When cubic BiAuF6 [Fm-3m] is calculated with MACE-MPA-0 (machine-learned potential), the modulus of rigidity (Hill average) is 8.60 GPa, the VRH Young's modulus is 24.71 GPa, the isotropic Poisson ratio (VRH) is 0.436, the aggregate compressional wave velocity V_P is 3.863 km s⁻¹, the transverse acoustic velocity v_T in polycrystalline form is 1.301 km s⁻¹ and the Debye temperature (elastic) is 159.1 K.
We ran PET-OMAD-S (machine-learned potential) on triclinic Sr3Au2Sn3Pb [P1] (ordered, space group P1, 50% unlike pairs) and found that its modulus of rigidity (Hill average) is 21.40 GPa, its VRH Young's modulus is 55.32 GPa, its ω_max(Γ) of the simulation cell is 168.1 1/cm, its total energy with respect to the Cm configuration with 33% unlike-atom pairs is -4.239 meV per atom, its isotropic Poisson ratio (VRH) is 0.292 and its aggregate compressional wave velocity V_P is 3.022 km s⁻¹.
We ran SevenNet-0 (machine-learned potential) on tetragonal Co5AlCu [I4mm] and found that its modulus of rigidity (Hill average) is 53.36 GPa, its VRH Young's modulus is 144.6 GPa, its second-order elastic constant C11 is 264.7 GPa, its second-order elastic constant C12 is 75.15 GPa, its second-order elastic constant C13 is 154.7 GPa and its second-order elastic constant C33 is 201.2 GPa.
We ran AM05 on orthorhombic Ba2SnOS3 [Immm] and found that its modulus of rigidity (Hill average) is 24.87 GPa, its VRH Young's modulus is 65.85 GPa, its isotropic Poisson ratio (VRH) is 0.324, its aggregate compressional wave velocity V_P is 4.393 km s⁻¹ and its transverse acoustic velocity v_T in polycrystalline form is 2.242 km s⁻¹.